Task: estimate the r2SCAN result for MgP4 in P21/c.
Answer: percent change in lattice parameter a per 1% change in volume 0.39, percentage b-axis strain at 1% volumetric strain 0.34 and relative change in cell parameter c (%) for a relative volume change of 1% 0.26

Task: estimate the r2SCAN result for Cu2HgGeSeS3 in No. 8 (remark: may be too low, without LO-TO splitting).
Answer: largest phonon frequency in the Brillouin zone 372 1/cm